DFT results

Cu (Fm-3m), Cu vacancy, in a larger cell of 256 sites by RPBE (remark: the same calculation in r2SCAN missed its lab check on diffusion in compounds, but not in pure metals) → activation energy for migration 0.69 eV